When the (001) surface of perovskite YTiO3 (space group Pnma) (10.4 Å film) is calculated with DFT-LDA, the surface energy is 1.55 J m-2.
When BaAlSi(112̄0) (space group P6̄m2) (10.7 Å film) is calculated with r²SCAN, the surface energy is 0.87 J m-2.
When the (11-20) surface of Al2AsSb (space group P3m1) (8.4 Å film) is calculated with GGA-PBE (remark: doubtful: it includes the strain energy of another functional's geometry), the surface energy is 0.47 J m-2.
When the (010) surface of HfTa2C3 (space group Immm) (6.7 Å film) is calculated with GGA-PBEsol, the surface energy is 1.81 J m-2.
We ran PET-OMAD-S+D3(BJ) (machine-learned potential) on α-quartz GeO₂(0001) (9.4 Å film) and found that its surface energy is 1.24 J m-2.
We ran GGA-PBE on the (001) surface of rock-salt PbSe (space group Fm-3m) (15.3 Å film) and found that its surface energy is 0.20 J m-2.
We ran r2SCAN+rVV10 on AlN(110) (space group F4̄3m) (9.3 Å film) and found that its surface energy is 2.72 J m-2.
We ran GGA-PBE on CoNiGe₂(010) (space group Pmc2₁) (6.0 Å film) and found that its surface energy is 1.80 J m-2.